Ti-V-Co compound TiVCo₂ in P4/mmm
functional: r2SCAN
R at λ = 450 nm: 55 %
R at λ = 550 nm: 52 %
R at λ = 633 nm: 50 %
R at λ = 650 nm: 50 %

zirconium gold telluride Zr₆AuTe₂ in P6̄2m
functional: r2SCAN
R at λ = 450 nm: 48 %
R at λ = 550 nm: 55 %
R at λ = 633 nm: 56 %
R at λ = 650 nm: 56 %

Ru-Zn compound RuZn₇ in Fm3̄m
functional: r2SCAN
R at λ = 450 nm: 59 %
R at λ = 550 nm: 64 %
R at λ = 633 nm: 55 %
R at λ = 650 nm: 53 %

platinum boride Pt₄B in R3̄m
functional: r2SCAN
R at λ = 450 nm: 55 %
R at λ = 550 nm: 57 %
R at λ = 633 nm: 68 %
R at λ = 650 nm: 70 %

BaZnAlGe2 in I-4m2
functional: r2SCAN
R at λ = 450 nm: 51 %
R at λ = 550 nm: 45 %
R at λ = 633 nm: 41 %
R at λ = 650 nm: 41 %

Fe3Si in Fm-3m
functional: r2SCAN
R at λ = 450 nm: 55 %
R at λ = 550 nm: 63 %
R at λ = 633 nm: 63 %
R at λ = 650 nm: 60 %

Sr-Pd-Sn compound SrPd₅Sn₃ in Cmcm
functional: r2SCAN
R at λ = 450 nm: 52 %
R at λ = 550 nm: 58 %
R at λ = 633 nm: 60 %
R at λ = 650 nm: 61 %

Zr-Ni-Zn compound ZrNiZn₁₁ in C2/m
functional: r2SCAN
R at λ = 450 nm: 53 %
R at λ = 550 nm: 54 %
R at λ = 633 nm: 54 %
R at λ = 650 nm: 54 %

rhodium bismuth antimonide Rh₂BiSb in P6̄m2
functional: r2SCAN
R at λ = 450 nm: 40 %
R at λ = 550 nm: 51 %
R at λ = 633 nm: 59 %
R at λ = 650 nm: 61 %

Cs3PtP2 in C2/c
functional: r2SCAN+rVV10
R at λ = 450 nm: 23 %
R at λ = 550 nm: 30 %
R at λ = 633 nm: 28 %
R at λ = 650 nm: 27 %

In2Se3 in R-3c
functional: r2SCAN+rVV10
R at λ = 450 nm: 40 %
R at λ = 550 nm: 37 %
R at λ = 633 nm: 32 %
R at λ = 650 nm: 32 %

vanadium gallium phosphide V₆GaP in Pm3̄
functional: r2SCAN
R at λ = 450 nm: 58 %
R at λ = 550 nm: 59 %
R at λ = 633 nm: 59 %
R at λ = 650 nm: 59 %

Sc-Cu-Ag-Ga compound ScCuAgGa in F4̄3m
functional: r2SCAN
R at λ = 450 nm: 42 %
R at λ = 550 nm: 57 %
R at λ = 633 nm: 55 %
R at λ = 650 nm: 54 %

calcium zinc germanide CaZn₁₁Ge in C2/m
functional: r2SCAN
R at λ = 450 nm: 75 %
R at λ = 550 nm: 76 %
R at λ = 633 nm: 76 %
R at λ = 650 nm: 76 %

Hf-In compound Hf₃In₅ in Cmmm
functional: r2SCAN
R at λ = 450 nm: 55 %
R at λ = 550 nm: 54 %
R at λ = 633 nm: 54 %
R at λ = 650 nm: 54 %

Ca-Rh-Al compound CaRh₂Al₁₀ in Cmcm
functional: r2SCAN
R at λ = 450 nm: 63 %
R at λ = 550 nm: 63 %
R at λ = 633 nm: 63 %
R at λ = 650 nm: 62 %

Sr2Zn3InSn4 in P-4m2
functional: r2SCAN
R at λ = 450 nm: 61 %
R at λ = 550 nm: 57 %
R at λ = 633 nm: 57 %
R at λ = 650 nm: 56 %

Ti-Fe-Ni-Zn compound TiFeNiZn in F4̄3m
functional: r2SCAN
R at λ = 450 nm: 57 %
R at λ = 550 nm: 52 %
R at λ = 633 nm: 52 %
R at λ = 650 nm: 51 %

Mg5AgIn2 in Imm2
functional: r2SCAN
R at λ = 450 nm: 83 %
R at λ = 550 nm: 83 %
R at λ = 633 nm: 84 %
R at λ = 650 nm: 84 %

Y-Rh-Al compound YRhAl in Pnma
functional: r2SCAN
R at λ = 450 nm: 52 %
R at λ = 550 nm: 51 %
R at λ = 633 nm: 53 %
R at λ = 650 nm: 54 %

La₃PI₃ in I4₁32
functional: r2SCAN+rVV10
R at λ = 450 nm: 17 %
R at λ = 550 nm: 14 %
R at λ = 633 nm: 16 %
R at λ = 650 nm: 18 %

SrPtCu in Imma
functional: r2SCAN
R at λ = 450 nm: 51 %
R at λ = 550 nm: 55 %
R at λ = 633 nm: 58 %
R at λ = 650 nm: 59 %

HfMoGa2 in Pnma
functional: r2SCAN
R at λ = 450 nm: 51 %
R at λ = 550 nm: 49 %
R at λ = 633 nm: 50 %
R at λ = 650 nm: 50 %

Ti4GaAlO2 in P-6m2
functional: r2SCAN
R at λ = 450 nm: 52 %
R at λ = 550 nm: 56 %
R at λ = 633 nm: 59 %
R at λ = 650 nm: 59 %